Calculated properties

r2SCAN ΔSCF on r2SCAN+rVV10 geometries predicts that a surface Ta atom (bonded to 5 O, and to O of the adsorbate; 1.9 Å below the adsorbate-free surface's top heavy atom) beside intact adsorbed EtOH on a-Ta2O5 (4.7 OH/nm²) (coverage 0.79 × 10¹⁴ cm⁻²) (remark: its lab check passed, but had no case like this; one small patch, and a learned potential made the glass; the surface is metastable, as it has a lower form; its calibration, in a metal, may not carry over; less sure for a transition metal in a compound) has a Ta 4f7/2 binding energy (referenced to the vacuum level of the adsorbate-free surface, calibrated to one measured line) of 31.44 eV. r2SCAN ΔSCF on r2SCAN+rVV10 geometries gives a surface Ta atom (bonded to 2 H and 10 Ta; level with the adsorbate-free surface's top heavy atom; one of 2 alike) beside reacted GeH4 (split into GeH (on Ta) and 3 × H (on Ta)) on bare (110)-oriented tantalum surface (coverage 0.81 × 10¹⁴ cm⁻²) (remark: its lab check passed, but had no case like this; other products may be lower) a Ta 4f7/2 binding energy (referenced to the Fermi level, calibrated to one measured line) of 22.06 eV, a ΔBE(Ta 4f7/2) vs. the substrate peak of 0.49 eV, an initial-state contribution to the Ta 4f7/2 core-level shift relative to the substrate peak of 0.56 eV and a screening component of the substrate-referenced tantalum 4f7/2 binding-energy shift of -0.07 eV. PBEsol ΔSCF on r2SCAN+rVV10 geometries predicts that a surface Ta atom (bonded to 5 N, and to Cl and Mo of the adsorbate; 0.4 Å below the adsorbate-free surface's top heavy atom; one of 2 alike) beside intact adsorbed MoCl5 on clean (100) facet of the cubic polymorph of TaN (distorted structure) (coverage 0.65 × 10¹⁴ cm⁻²) (remark: its lab check passed, but had no case like this; the thin slab distorts; the surface is metastable, as it has a lower form; may be in another magnetic state; the slab is probably too thin, so it may be 0.4 eV off; its calibration, in a metal, may not carry over) has a Ta 4f7/2 binding energy (referenced to the Fermi level, calibrated to one measured line) of 23.92 eV. RPBE ΔSCF on r2SCAN+rVV10 geometries predicts that a Ta atom (bonded to 5 N) of intact adsorbed Ta(NMe2)5 on clean C54-TiSi2(001) slab (coverage 0.64 × 10¹⁴ cm⁻²) (remark: its lab check passed, but had no case like this; the thin slab distorts; the surface is metastable, as it has a lower form; its calibration, in a metal, may not carry over; at best metastable, as a reacted form is lower; a charge-transfer final state, so the main line may lie higher; less sure for a transition metal in a compound) has a Ta 4f7/2 binding energy (referenced to the Fermi level, calibrated to one measured line) of 24.65 eV.